V3MoO8 (vanadium molybdenum oxide) [Immm, no. 71] by DFT (LDA) => calculated bandgap 0.0 eV
Cd2PI [P3m1], (11-20) surface, 8.7 Å film by PET-OMAD-S+D3(BJ) (machine-learned potential) => specific surface energy 0.5 J/m^2
Ca3MgO4 (calcium magnesium oxide) [Pm-3m, no. 221] by DFT (PBEsol) => E_form -2.9 eV atom⁻¹
Ga2NAs (11-20) [P3m1, no. 156], 3.6 Å film by DFT (PBE) => ionisation energy 5.3 eV
cobalt (Co) [I4/mmm, no. 139], V_Co^0 defect, under +2.4% of biaxial strain in the (001) plane, 27-atom cell, from the pure elements by EAM (force field) => E_f 1.7 eV; vs measured: Co (P63/mmc): vacancy formation energy = 1.34 eV (positron angular correlation)
anatase-type zirconia (001), 16.2 Å film by PW91 => ionisation energy 6.0 eV
ordered WTe0.75Se1.25, two-dimensional structure by PET-OMAD-S+D3(BJ) (machine-learned potential) (remark: doubtful: the cell and its end members may not have kept one structure) => mixing enthalpy ΔH_mix with respect to WTe2 and WSe2 in the same 2D structure 5.120 meV atom⁻¹
TiNbSi4 (titanium niobium silicide) [Amm2, no. 38], (010) surface, 7.0 Å film by DFT (PBEsol) => E_vac − EF 4.6 eV